| formula | case | functional | remark | reaction threshold energy from thermochemistry at 0 K [eV] |
|---|---|---|---|---|
| gas-phase dissociative electron attachment e⁻ + CH2Ph → C7H6 (SMILES [CH]c1ccccc1) + H⁻ | parent molecule: benzyl radical | CCSD(T)//ωB97X-D3(BJ) | not checked against measurements; a ground state's spin is unsure | 3.99 |
| dissociative electron attachment to gas-phase RhI$_{3}$ yielding I⁻ and RhI$_{2}$ | - | PBE0-D3(BJ)//ωB97X-D3(BJ) | not checked against measurements; the double hybrid and the other functionals disagree; a ground state's spin is unsure | -1.42 |
| the gas-phase ion-pair formation e⁻ + ZrF(OH)2 → ZrF(OH)⁺ + OH⁻ + e⁻ | - | ωB97M-V//ωB97X-D3(BJ) | not checked against measurements | 10.63 |
| gas-phase dissociative electron attachment e⁻ + SbMe2(SMe) → SbMe(SMe)⁻ + CH3 | - | ωB97M-V//ωB97X-D3(BJ) | not checked against measurements | 1.11 |
| gas-phase dissociative electron attachment e⁻ + Zr(OMe)4 → Zr(OMe)3 + OCH3⁻ | - | r²SCAN-D4//ωB97X-D3(BJ) | not checked against measurements | 3.21 |
| the gas-phase dissociative electron attachment e⁻ + BiBr3 → BiBr2⁻ + Br | - | ωB97M-V//ωB97X-D3(BJ) | not checked against measurements | -0.06 |
| gas-phase dissociative ionization e⁻ + InMe(OH2) → InMe + H2O⁺ + 2 e⁻ | - | ωB97M-V//ωB97X-D3(BJ) | not checked against measurements | 12.71 |
| dissociative electron ionisation of isolated BF(NH$_{3}$) (products: BF, NH$_{3}$⁺, 2 e⁻) | - | r²SCAN-D4//ωB97X-D3(BJ) | not checked against measurements | 10.01 |
| gas-phase dissociative electron attachment e⁻ + Rh(EtCp)(C2H4)2 → Rh(C2H4)2⁻ + EtCp | - | r²SCAN-D4//ωB97X-D3(BJ) | not checked against measurements | 2.27 |
| gas-phase dissociative electron attachment e⁻ + InH2(NHMe) → InH(NHMe) + H⁻ | - | B2GP-PLYP-D3(BJ)//ωB97X-D3(BJ) | not checked against measurements | 2.46 |
| electron-induced fragmentation of gas-phase BaI into I⁺, a neutral barium atom and 2 outgoing electrons | - | CCSD(T)//ωB97X-D3(BJ) | not checked against measurements; the neutral has a lower form | 13.35 |
| polar dissociation of an isolated SeCl$_{3}$ molecule to SeCl$_{2}$⁺ and Cl⁻ by electron impact | - | r²SCAN-D4//ωB97X-D3(BJ) | not checked against measurements | 6.95 |